First-principles data

In₂Mg₃Pd [Cmmm, No. 65]
functional: r2SCAN
states at the Fermi level: 0.29 per eV per atom

Nb₃V₂W₂ [C2/m, No. 12]
functional: r2SCAN
states at the Fermi level: 1.10 per eV per atom